| compound | symmetry | case | functional | calculated min. direct gap [eV] | ΔE vs. the undeformed cell [meV/atom] | average in-plane normal stress (+ tensile, − compressive) [GPa] |
|---|---|---|---|---|---|---|
| zirconium(IV) sulfide | R-3m | -1% biaxial strain parallel to (0001) | HSE06+D3(BJ) | 2.243 | 2.413 | -1.823 |